Calculated properties

WMoSe4, sheet, +3% biaxial strain in its plane
functional: GGA-PBEsol
remark: doubtful
harmonic average of the effective mass of holes over crystal directions: 0.480 m_e

In2GaAlAs4 in P-42m, on the lattice of In2GaAlSb4
functional: B3LYP
remark: doubtful: the run may have ended in a false, metastable or unconverged electronic or spin state
computed E_g^dir: 0.637 eV

Mo3CrN4 in P-3m1, uniaxial strain ∥ [1-100]: +1.6%, transverse dimensions constant
functional: MACE-MPA-0 (machine-learned potential)
ΔE vs. the undeformed cell: 4.678 meV atom⁻¹
axial stress under uniaxial loading (tensile positive): 9.456 GPa

HfRuTi2O8 in C2/m
functional: WC
computed band gap: 0.00 eV

Ga2Al2PAs3 in P-4m2, biaxially strained by -1% in the (001) plane
functional: DFT-LDA
electron effective mass m*: 0.10 m_e

delafossite CuAlO2 in R-3m, biaxially strained by -0.8% in the (0001) plane
functional: r²SCAN
ΔE vs. the undeformed cell: 1.906 meV atom⁻¹
⟨σ_∥⟩ (tension positive): -3.168 GPa

Hf3ZrS5Se3 in Pm
functional: PET-OMAD-S+D3(BJ) (machine-learned potential)
volume per atom: 21.1 Å3/atom

HfNi2Si2 in I4/mmm
functional: GGA-PBEsol
DOS within ~0.2 eV of E_F: 0.531 states/eV per atom

Sn2GeSiSe8 in Pmmm
functional: r²SCAN
DOS within ~0.4 eV of E_F: 0.301 states/eV per atom

B4 MgO, sheared by +5.4% between the [1-100] and [0001] axes
functional: HSEsol
computed band gap: 4.85 eV
experiment: unstrained MgO (magnesia, Fm-3m): band gap = 7.8 eV

NiAgCu4 in R-3m
functional: GGA-PBEsol
computed band gap: 0.00 eV

SnSi6C7 in R3m, biaxially strained by +3% in the (0001) plane
functional: r²SCAN
harmonic average of the effective mass of holes over crystal directions: 0.631 m_e
ΔE vs. the undeformed cell: 31.68 meV atom⁻¹
⟨σ_∥⟩ (tension positive): 14.45 GPa